Formula	Space group	Case	Functional	Remark	VBM depth below vacuum [eV]
rhombohedral Ge1 La1 Se1 Y1	R3m, #160	(11-20) slab, t_film = 8.4 Å	r2SCAN	-	3.46
orthorhombic Au1 Na2 O2 Rb1	Pnnm, #58	(100) slab, t_film = 11.2 Å	TASK	-	2.73
orthorhombic Bi1 Ca1 Na3 Sb2 Sr2	Amm2, #38	(010) slab, t_film = 13.9 Å	HSE06	-	2.86
monoclinic Se6 Te1 Ti2	C2/m, #12	2D form, 1-layer	HSE12	-	5.80
CsH2N	-	(110) film, about 10 Å thick (on the ordered crystal's own axes)	r2SCAN	-	2.88
orthorhombic Cd1 Mg1 O2	Pmmn, #59	(010) slab, t_film = 9.0 Å	r2SCAN	-	5.16
tetragonal Cs3 F1 H2	I4/mmm, #139	(100) slab, t_film = 8.7 Å	r2SCAN	-	2.97
B1 strontium monosulfide	-	(110) slab, t_film = 6.3 Å	HSE06	-	4.29
orthorhombic In1 Po1 Rb1	Cmcm, #63	(001) slab, t_film = 11.0 Å	PBEsol	-	3.45
rhombohedral S2 Sb2 Te1	R3m, #160	2D form, 2L	HSE06+D3(BJ)	doubtful	4.49
triclinic Sb2 Se1 Te2	P-1, #2	2D form, 1-layer	HSE06+D3	-	5.33
orthorhombic Al1 Ga3 In1 P5	Imm2, #44	(100) slab, t_film = 7.8 Å	r2SCAN	-	5.53
RaPbTeO6	P312	(11-20) surface, 11.0 Å film	PBEsol	doubtful: the cell isn't fully relaxed	6.81
tetragonal Au1 Cl1 Fr1 I2	I4/mmm, #139	(100) slab, t_film = 16.2 Å	PBEsol	-	5.83
rhombohedral Al1 B3 N4	R3m, #160	(11-20) slab, t_film = 5.4 Å	BEEF-vdW	-	5.71
CaBi2O4	R-3m	sheet, 2 layers	rev-vdW-DF2	-	4.62
gallium(III) fluoride (GaF3)	-	(10-10)-oriented film, roughly 7 Å in thickness, outermost F sites occupied by Br	TPSS	-	7.99
orthorhombic Ge1 Mg2 N4 Si1	Pmn21, #31	(110) slab, t_film = 8.4 Å	PBEsol+D3(BJ)	-	4.41
Mo3 S2 Se4	-	V_S (q = 0) (site 1 of 2) in a sheet, simulation box of 27 atoms	PBEsol	doubtful	5.10
orthorhombic O4 Sn3 Zn1	Amm2, #38	2D form, 1-layer	rVV10	doubtful	5.05
YHOS	P21/m	(010) surface, 9.7 Å film	HISS	-	5.88
Ca2CdO3	Immm	(001) surface, 5.0 Å film	LDA	-	2.75
monoclinic Bi1 P1 Sr2 Zn1	P21/m, #11	(010) slab, t_film = 6.7 Å	PBEsol+D3(BJ)	-	3.87
orthorhombic C1 K1 N1 S1	Pbcm, #57	(010) slab, t_film = 6.6 Å	revTPSS	-	6.20
tetragonal Mg2 S1 Te1	I-42d, #122	(110) slab, t_film = 8.6 Å	TPSS	-	5.87
triclinic Cl2 Nb1 Se2	P-1, #2	2D form, 1-layer	r2SCAN+D3(BJ)-ATM	-	5.52
tetragonal Ag2 Ge1 Mg1 Te4	I-42m, #121	(100) slab, t_film = 15.8 Å	PBEsol	-	5.50
orthorhombic Cd5 Se2 Te3	Imm2, #44	(100) slab, t_film = 9.0 Å	PBEsol	-	5.44
monoclinic Bi2 I2 S1 Se1	Pm, #6	2D form, 2L	HSEsol	doubtful	6.48
monoclinic Br5 Ca4 P1	C2/m, #12	(010) slab, t_film = 4.2 Å	r2SCAN	-	4.84
tetragonal Ba2 Hf1 O4	I4/mmm, #139	(001) slab, t_film = 6.7 Å	r2SCAN	-	3.76
BaCuBiSe3	P21/m	(010) surface, 10.4 Å film	LDA	-	4.39